DFT results

Crystal; Symmetry; System; Method; Remark; Result; measured
BaCdPt; P4/nmm; -; DFT-r2SCAN; doubtful; density of states within about 0.2 eV of the Fermi energy 0.275 states/eV per atom; -
Ti₆ZnGa; Pm3̄; -; DFT (LDA); -; density of states within about 0.2 eV of the Fermi energy 0.847 states/eV per atom; -
CrNi₅; Cmmm; -; DFT-PBEsol; -; "density of states within about 0.2 eV of the Fermi energy 1.482 states/eV per atom; spin polarization around the Fermi energy 20.99 %; maximum spin magnetic moment on a single atom 1.256 μ_B; MCA energy (positive for easy-axis anisotropy) 0.011 meV/atom; MAE per unit volume (positive for easy-axis anisotropy) 0.175 MJ/m³; element-resolved orbital moment for the most magnetic element 0.008 μ_B"; -
Sc₂FeRu₃C₂P₂; Cm; +1.6% biaxial strain in the (100) plane, other dimensions held; DFT (LDA); -; density of states within about 0.2 eV of the Fermi energy 0.415 states/eV per atom; -
ordered BaIn₂.₅Al₁.₅; P4̄m2; -1.5% biaxial strain in the (001) plane; MGGAC; doubtful; density of states within about 0.2 eV of the Fermi energy 0.201 states/eV per atom; -
FeCo4Pt; P6/mmm; -; r2SCAN+rVV10; doubtful: the average over energy may be far from the value at the Fermi level itself, and can even change the other way; density of states within about 0.2 eV of the Fermi energy 0.695 states/eV per atom; -
HfTa2Zn3; P4/mmm; -; HSEsol; -; density of states within about 0.2 eV of the Fermi energy 0.373 states/eV per atom; -
Ti5RuFe4; P4/mmm; +2.4% uniaxial strain along [110], other dimensions held; BEEF-vdW; -; "density of states within about 0.2 eV of the Fermi energy 0.352 states/eV per atom; energy difference ΔE with respect to the unstrained lattice 6.500 meV/atom; axial stress under uniaxial loading (tensile positive) 7.222 GPa"; -
CdSnSTe; P4/mmm; -; DFT-PBEsol; -; "density of states within about 0.2 eV of the Fermi energy 0.181 states/eV per atom; ⟨vF⟩ 7.310 10⁵ m/s"; -
LuIrAl; P-62m; on the lattice of UIrAl; DFT-r2SCAN; -; density of states within about 0.2 eV of the Fermi energy 0.683 states/eV per atom; -
TiCoGe; P6₃/mmc; -; DFT-PBEsol; -; "density of states within about 0.2 eV of the Fermi energy 0.822 states/eV per atom; relative total energy (P6̄2m phase taken as zero) 53.72 meV/atom"; -
Ta2WSiC4; P3m1; +2.25% biaxial strain in the (0001) plane, other dimensions held; MS-PBEl; -; density of states within about 0.2 eV of the Fermi energy 0.494 states/eV per atom; -
TaZnAl₂; P4/mmm; -; vdW-DF3-opt2; -; "density of states within about 0.2 eV of the Fermi energy 0.452 states/eV per atom; ⟨vF⟩ 5.891 10⁵ m/s; GH 74.72 GPa; Hill-averaged Young's modulus 188.7 GPa; relative total energy (I4/mmm phase taken as zero) 28.88 meV/atom; Poisson's ratio (Hill) 0.263"; -
ScCoTiSi₂; C2/m; -; DFT-PBEsol; -; density of states within about 0.2 eV of the Fermi energy 0.602 states/eV per atom; -
Pd₄CuIn₅; P3m1; +2% biaxial strain in the (0001) plane, other dimensions held; DFT (LDA); -; density of states within about 0.2 eV of the Fermi energy 0.450 states/eV per atom; -
Mo₂IrCo; P4/mmm; -; DFT-PBEsol; -; "density of states within about 0.2 eV of the Fermi energy 0.588 states/eV per atom; ⟨vF⟩ 5.587 10⁵ m/s; GH 157.6 GPa; Hill-averaged Young's modulus 404.3 GPa; c11 423.1 GPa; c12 270.8 GPa"; -
Mn₃B₄; Immm; at 4 GPa; DFT-PBEsol; -; "density of states within about 0.2 eV of the Fermi energy 0.626 states/eV per atom; spin polarization around the Fermi energy 17.79 %; maximum spin magnetic moment on a single atom 1.579 μ_B"; Mn3B4 (orthorhombic, Immm) at ambient pressure: ordered moment = 2.92 μB (for Mn, 4.2 K, Mn I site)
CoAg₂Cu₂; I4/mmm; +2% biaxial strain in the (001) plane; mTASK; -; "density of states within about 0.2 eV of the Fermi energy 0.372 states/eV per atom; spin polarization around the Fermi energy -34.10 %; maximum spin magnetic moment on a single atom 2.007 μ_B"; -
Ag₇Pt; C2/m; -; DFT-HSE06; -; density of states within about 0.2 eV of the Fermi energy 0.248 states/eV per atom; -
Sr₂RhPt₃Si₄; P4̄m2; -; LDA (VWN); -; density of states within about 0.2 eV of the Fermi energy 0.490 states/eV per atom; -
B19 TiPd; Pmma; -; rev-vdW-DF2; -; "density of states within about 0.2 eV of the Fermi energy 1.160 states/eV per atom; ⟨vF⟩ 2.977 10⁵ m/s"; -
Sc₅AsBi₄; Immm; on the lattice of Sc5SbBi4; DFT-PBEsol; -; density of states within about 0.2 eV of the Fermi energy 0.230 states/eV per atom; -
RuCo₂Ni; Cm; at 16 GPa; DFT-PBEsol; -; "density of states within about 0.2 eV of the Fermi energy 1.435 states/eV per atom; ⟨vF⟩ 2.471 10⁵ m/s; spin polarization around the Fermi energy -9.58 %; maximum spin magnetic moment on a single atom 0.937 μ_B"; -
Fe₄ZnGaN₂; P6̄m2; -; r2SCAN+rVV10; -; "density of states within about 0.2 eV of the Fermi energy 0.425 states/eV per atom; spin polarization around the Fermi energy -9.25 %; maximum spin magnetic moment on a single atom 2.649 μ_B"; -